Calculated properties

formula; space group; case; method; remark; result
TlSe-type In0.5Ga0.5Te; -; pressure: 1 GPa; r2SCAN; doubtful; wavenumber of the lowest-lying optical phonon at the Brillouin zone centre (negative if imaginary) -36.57 cm⁻¹
TaAlCu4; F-43m; -; MACE-MPA-0 (machine-learned potential); -; wavenumber of the lowest-lying optical phonon at the Brillouin zone centre (negative if imaginary) 61.18 cm⁻¹
Cd3STe2; Imm2; -2% (001) biaxial strain; PET-OMAD-S+D3(BJ) (machine-learned potential); -; wavenumber of the lowest-lying optical phonon at the Brillouin zone centre (negative if imaginary) 26.83 cm⁻¹
Mg3S4Sr; Cmmm; -; MACE-MPA-0 (machine-learned potential); -; wavenumber of the lowest-lying optical phonon at the Brillouin zone centre (negative if imaginary) 65.76 cm⁻¹
ordered LiCd0.5Zn0.5As; R3m; -; PBEsol; -; "wavenumber of the lowest-lying optical phonon at the Brillouin zone centre (negative if imaginary) 56.67 cm⁻¹; κl,avg (300 K) 3.878 W/mK; κL (⊥ c, 300 K) 3.954 W/mK; lattice thermal conductivity κL along c at 300 K 3.725 W/mK; lattice thermal conductivity (κxx + κyy + κzz)/3 at 300 K with one isotope per element 3.936 W/mK"
CuGaS2 (copper thiogallate); P-4m2; at the lattice parameters of CuGaSe2; r2SCAN; -; wavenumber of the lowest-lying optical phonon at the Brillouin zone centre (negative if imaginary) 66.48 cm⁻¹
ordered TiMoS2.5Te1.5; P3m1; uniaxial strain ∥ [1-100]: +2.25%; rVV10; -; wavenumber of the lowest-lying optical phonon at the Brillouin zone centre (negative if imaginary) 13.07 cm⁻¹
ordered Cd0.5Hg0.5S; R3m; -; r2SCAN; -; wavenumber of the lowest-lying optical phonon at the Brillouin zone centre (negative if imaginary) 20.32 cm⁻¹
BiCa2Cd2P2SbSr2; Cm; at the lattice parameters of Sr2Ca2Mg2P2BiSb; PET-OMAD-S (machine-learned potential); -; wavenumber of the lowest-lying optical phonon at the Brillouin zone centre (negative if imaginary) 43.64 cm⁻¹
AuScSe2; P-3m1; -; PBEsol; -; wavenumber of the lowest-lying optical phonon at the Brillouin zone centre (negative if imaginary) 31.10 cm⁻¹
RhSn2; Fm-3m; +2% biaxial strain in the (001) plane; rev-vdW-DF2; -; wavenumber of the lowest-lying optical phonon at the Brillouin zone centre (negative if imaginary) 119.9 cm⁻¹
Ge2Pb3Si; P3m1; -; r2SCAN; "metallic, and in good metals electrons carry most of the heat; the lattice part leaves out scattering by electrons, so may be too high"; "wavenumber of the lowest-lying optical phonon at the Brillouin zone centre (negative if imaginary) 29.50 cm⁻¹; κl,avg (300 K) 19.22 W/mK; κL (⊥ c, 300 K) 19.02 W/mK; lattice thermal conductivity κL along c at 300 K 19.61 W/mK; lattice thermal conductivity (κxx + κyy + κzz)/3 at 300 K with one isotope per element 19.84 W/mK"
AgScZr2; P4mm; -; PBEsol; -; "wavenumber of the lowest-lying optical phonon at the Brillouin zone centre (negative if imaginary) 97.33 cm⁻¹; 300 K lattice-scattering resistivity in the basal plane 52.68 micro-ohm cm; phonon-limited electrical resistivity ρc at 300 K 66.60 micro-ohm cm; λep 0.676; 300 K electron mean free path 2.770 nm"
Te; P41; -; BEEF-vdW; -; wavenumber of the lowest-lying optical phonon at the Brillouin zone centre (negative if imaginary) 35.31 cm⁻¹
C3Nb4Ta2; P3m1; -; PBEsol; -; "wavenumber of the lowest-lying optical phonon at the Brillouin zone centre (negative if imaginary) 57.19 cm⁻¹; 300 K lattice-scattering resistivity in the basal plane 28.98 micro-ohm cm; phonon-limited electrical resistivity ρc at 300 K 26.21 micro-ohm cm; λep 0.289; 300 K electron mean free path 11.22 nm"
SSe3Sn3Te2; P3m1; at the lattice parameters of Pt3SSe3Te2; rVV10; -; wavenumber of the lowest-lying optical phonon at the Brillouin zone centre (negative if imaginary) 39.37 cm⁻¹